Calculated properties

Compound	Space group	System	Method	Remark	Result
MgTlSbBr6	P312	P = 1 GPa	HSE06 hybrid DFT	-	lattice constant a 7.062 Å; lattice constant c 7.040 Å; density 4.532 g/cm³; mean distance to the nearest neighbour 2.748 Å; shortest distance from Sb to its first shell of neighbours 2.794 Å; longest distance from Sb to its first shell of neighbours 2.794 Å
ZrTaCrC	P-6m2	-	DFT (PBEsol)	-	volume 14 Å³ per atom
ZrHf2Se4Te2	C2/m	-	HSE12	-	calculated smallest direct gap 0.935 eV
TaP	I41md	+1.6% strain applied along the [110] axis	r2SCAN meta-GGA	-	energy relative to the unstrained cell 4.839 meV/atom; uniaxial stress, positive in tension 6.199 GPa
Mn3V6TiZr2	Immm	-	BLYP	-	calculated band gap 0.0 eV
CaTiF6	R-3m	-	r²SCAN+D3(BJ)	-	formation energy -3.8 eV per atom
CrCo4Ga3	P4/mmm	at 4 GPa	PBEsol+DMFT	-	largest lasting moment of a d shell in the paramagnet 1.759 μB; largest instantaneous moment of a d shell 2.567 μB
Fe9Se8	Fm-3m	-	r2SCAN meta-GGA	doubtful	density of states within about 0.4 eV of the Fermi level 0.657 states/eV per atom; spin polarisation near the Fermi level 5.47 %; largest spin moment on one atom 2.705 μB
NiRh2Cs2S4	Cmme	under biaxial strain of -2.4% in the (001) plane	r2SCAN meta-GGA	-	volume 25 Å³ per atom
ordered Zr0.5Ti0.5PdCuAl	P-4m2	-	DFT (PBEsol)	-	volume 15 Å³ per atom
AgNa4Cl5	Immm	-	DFT (PBEsol)	-	formation energy -1.6 eV per atom
MoCrO6	P4/mmm	-	SevenNet-l3i5 (machine-learned potential)	without LO-TO splitting	highest zone-center phonon 702 cm⁻¹
Sn6Ag2AuPd	P2	-	SCAN+rVV10	-	calculated band gap 0.0 eV
AuYO2	P63/mmc	-	DFT (PBEsol)	-	volume 16 Å³ per atom
Sn3Hf2S6Se4	P3m1	P = 2 GPa	rev-vdW-DF2	-	hole mass (harmonic mean over directions) 0.530 m_e
Al3Fe4Mn	P4/mmm	-	DFT (PBEsol)	doubtful; without LO-TO splitting	highest zone-center phonon 452 cm⁻¹
La4AlGa3O12	P-1	-	DFT (PBEsol)	-	bulk modulus 175 GPa
C8H8N18O8	P-1	+2% biaxial strain in the (001) plane, other dimensions held	r²SCAN+D4	doubtful: the result may have an error that comes from the set-up or the analysis	hole mass (harmonic mean over directions) 5.426 m_e
AgCuSc2O4	P-6m2	-	HSE06 hybrid DFT	-	volume 13 Å³ per atom
ZrPb2O2Se2	I4/mmm	-	DD-RSH-CAM+SOC	-	calculated band gap 1.5 eV
YZnAl	P63/mmc	-1.2% biaxial strain in the (0001) plane	r2SCAN meta-GGA	-	volume 20 Å³ per atom
Al8C2S7O	Cm	under biaxial strain of +1.5% in the (010) plane	DD-RSH-CAM	-	calculated band gap 3.5 eV
ordered Al0.25In0.125Ga0.625As0.875Sb0.125	Pm	-0.5% strain applied along the [001] axis	HSE06 hybrid DFT	-	calculated smallest direct gap 0.458 eV
Pb3HgTe4	P1	P1 order with 46% unlike pairs	PET-OMat-S (machine-learned potential)	-	transverse speed of sound in a polycrystal 1.287 km/s; elastic Debye temperature 129.4 K